| Crystal | Space group | Case | Method | Remark | Result | experiment |
|---|---|---|---|---|---|---|
| Ag | Fm-3m | (111) surface, 12.0 Å film | PET-OMat-S (machine-learned potential) | - | surface energy 0.69 J/m² | Ag (Fm-3m): mean surface energy 1.14 J/m² (crystal-vapour) |
| γ′-Cu3Al | - | - | DFT-LDA | - | density of states within about 0.2 eV of the Fermi level 0.335 states/eV per atom | - |
| KNa5S6 | Amm2 | neutral Na vacancy (site 1 of 3), 36-atom cell | WC | - | calculated widest gap near the Fermi level 0.827 eV; calculated gap between filled and empty levels 0.000 eV | - |
| InSbSTe2 | R3m, No. 160 | 2D slab, 2 layers | PBEsol+D3 | doubtful | electron affinity 4.92 eV | - |
| Cd4Ca4AsP3Cl4 | P-6m2 | - | GGA-PBE | - | formation energy -1.05 eV per atom | - |
| HfTi3N4 | Cmmm | - | r²SCAN | - | volume 10.1 Å³ per atom | - |
| C49 TiSi2 | Cmcm | - | GGA-PBE | - | density of states within about 0.4 eV of the Fermi level 0.279 states/eV per atom | - |
| BiSb3Se2Te4 | Cm, No. 8 | Ge_Sb defect (site 3 of 3), 1 in 9 | PBE+D3(BJ) | doubtful | net spin moment of the cell 0.344 μB; largest spin moment on one atom 0.023 μB | - |
| Y2ScAlN4 | P2/m, No. 10 | V_Al (q = 0) defect, 32-atom cell | RPBE | doubtful: the moment doesn't fit the electron count, so bands are partly filled on this k-mesh | net spin moment of the cell 2.285 μB; largest spin moment on one atom 0.371 μB | - |
| (010) β-iron monoboride surface | - | 7.4 Å film | r²SCAN | - | density of states within about 0.2 eV of the Fermi level 0.509 states/eV per atom; spin polarisation near the Fermi level -54.83 %; largest spin moment on one atom 2.177 μB | - |
| (11-20) HgMg3S3Se surface | P3m1, No. 156 | 4.1 Å film | GGA-PBE | - | mean distance to the nearest neighbour 2.480 Å; distance between the film's outermost nuclei 2.248 Å; shortest distance between two atoms 2.348 Å | - |
| MgCd3S3Se | R3m | neutral Se-on-S antisite (next to 1 Cd and 3 Mg), 32-atom cell | DFT-LDA | - | calculated widest gap near the Fermi level 1.063 eV; calculated gap between filled and empty levels 1.063 eV | - |
| (110) AgPdAl2 surface | Fm-3m, No. 225 | 11.1 Å film | r²SCAN | doubtful: it includes the strain energy of another functional's geometry | surface energy 1.02 J/m² | - |
| LaTaO4 | Cmc21 | (010) surface, 22.0 Å film | CHGNet 0.3.0 (machine-learned potential) | - | surface energy 0.61 J/m² | - |
| ScInAlN3 | P3m1, No. 156 | - | PET-OMAD-S (machine-learned potential) | without LO-TO splitting | highest zone-center phonon 664 cm⁻¹ | - |
| Ga2C3N6 | R-3c, No. 167 | - | r²SCAN | doubtful: it includes the strain energy of another functional's geometry | formation energy -0.10 eV per atom | - |
| indium(II) telluride | P63/mmc, No. 194 | 2D slab, 3 layers | PBE+D3(BJ) | - | ionization energy 4.89 eV | - |
| CdGeI4 | Pm | - | HSE06@PBE | - | calculated smallest direct gap 2.951 eV | - |
| (11-20) barium zirconium trisulfide surface | P3m1, No. 156 | 4.5 Å film | HSE06@PBE | - | electron affinity 2.23 eV | - |
| Si3H | P-3m1 | - | HSE06@PBE | - | calculated smallest direct gap 2.039 eV | - |
| Nb3SbO10 | Cm, No. 8 | - | GGA-PBEsol | - | calculated band gap 2.43 eV | - |
| zinc-blende SnGe | - | - | PET-OMAD-S (machine-learned potential) | - | volume 28.5 Å³ per atom | - |
| (0001) Co2AlSi2 surface | P-3m1, No. 164 | 13.9 Å film | GGA-PBEsol | doubtful: it includes the strain energy of another functional's geometry | surface energy 1.88 J/m² | - |
| SnPt2S3Se3 | Cm | sheet, 1 layer | SCAN | doubtful | electron affinity 4.47 eV | - |